| Crystal | Space group | Theory | Hill-averaged shear modulus G_H [GPa] | Young's modulus (Voigt–Reuss–Hill average) [GPa] | C11 [GPa] | C12 [GPa] | C13 [GPa] |
|---|---|---|---|---|---|---|---|
| delafossite copper indium oxide | R-3m | PBE | 35.91 | 97.96 | 163.2 | 68.53 | 93.06 |